HSE06 hybrid DFT run on MgZn4SeTe4 [No. 44], ε_[001] = +1.2%, uniaxial finished: calculated smallest direct gap = 2.214 eV
HISS+SOC run on Na2GeBr4 [Cmmm] finished: calculated smallest direct gap = 4.185 eV